Calculated properties

| formula | system | theory | remark | result |
|---|---|---|---|---|
| Si(110), with one H on each top Si atom | etch step H2O2(g) → H2O (near the surface, with no covalent bond to it) + O (on the site's own Si and its neighbour Si), with the surface's Si-Si (the named bond) parted (the first reaction of H2O2 near the Si-Si chain bond of (*Si)(*SiH)SiF2; once the site has reacted with 1 HF), 1.25 nm² cell | transition-state theory on rev-vdW-DF2//r2SCAN+rVV10 | r2SCAN+rVV10 missed its lab check on barriers; another bond may react more easily | log10(r/s⁻¹) for barrier crossing per vacant site from the gas at 1 Torr and 25 °C 2.9; log10(r/s⁻¹) for barrier crossing per vacant site from the gas at 1 Torr and 250 °C 2.3; log10(r/s⁻¹) for barrier crossing per vacant site from the gas at 1 Torr and 600 °C 2.3; base-10 logarithm of the first-order rate constant in s⁻¹ for reaction of the adsorbed reactant at 25 °C 8.5; base-10 logarithm of the first-order rate constant in s⁻¹ for reaction of the adsorbed reactant at 250 °C 9.8; base-10 logarithm of the first-order rate constant in s⁻¹ for reaction of the adsorbed reactant at 600 °C 10.4 |
| otherwise H-covered Si(110) | reaction GeH4(g) → GeH3* + H* (dissociative adsorption; GeH3 goes to the Si atom and H to the Ge atom) at two bonded surface atoms (bare Si and bare Ge), 1.25 nm² cell | transition-state theory on RPBE//r2SCAN+rVV10 | r2SCAN+rVV10 missed its lab check on barriers; a lower path may exist; one fragment hasn't reached its own site | log10(rate/s⁻¹) per free site from the gas at 1 Torr, 400 °C -3.2; log10(rate/s⁻¹) per free site from the gas at 1 Torr, 600 °C -1.6; log10(rate/s⁻¹) per free site from the gas at 1 Torr, 800 °C -0.6; log10(rate/s⁻¹) per free site from the gas at 1 Torr, 1000 °C 0.1 |
| SiO2(101) surface (α-cristobalite) bearing 4.9 OH/nm² as single silanols | reaction Hf-O-H* + TiCl4 → Hf-O-TiCl3* + HCl (next cycle's ligand exchange; following O-H* + HfCl4 → O-HfCl3* + HCl and then O-HfCl3* + H2O → O-HfCl2(OH)* + HCl and then O-HfCl2(OH)* + H2O → O-HfCl(OH)2* + HCl and then O-HfCl(OH)2* + H2O → O-Hf(OH)3* + HCl; the grafted Hf is bonded to one O and one OH of the surface), surface cell area 1.63 nm² | transition-state theory on HSE06-D3(BJ)//r2SCAN+rVV10 | r2SCAN+rVV10 missed its lab check on barriers; a lower path may exist; other bonds change too; the products lie above the transition state | log10(rate/s⁻¹) per free site from the gas at 1 Torr, 200 °C 4.5; log10(rate/s⁻¹) per free site from the gas at 1 Torr, 300 °C 3.9; log10(rate/s⁻¹) per free site from the gas at 1 Torr, 400 °C 3.5 |
| otherwise H-passivated Ge(110) surface | reaction SiH3Cl(g) → SiH2Cl* + H* (dissociative adsorption) at two bonded surface atoms (bare Ge and bare Ge), surface cell area 1.36 nm² | transition-state theory on r2SCAN+rVV10 | this method missed its lab check on barriers | log10(rate/s⁻¹) per free site from the gas at 1 Torr, 300 °C -0.8; log10(rate/s⁻¹) per free site from the gas at 1 Torr, 400 °C -0.4; log10(rate/s⁻¹) per free site from the gas at 1 Torr, 500 °C -0.2; log₁₀ of the first-order rate constant for reaction from the adsorbed state, in s⁻¹, at 300 °C 6.9; log₁₀ of the first-order rate constant for reaction from the adsorbed state, in s⁻¹, at 400 °C 7.6; log₁₀ of the first-order rate constant for reaction from the adsorbed state, in s⁻¹, at 500 °C 8.1 |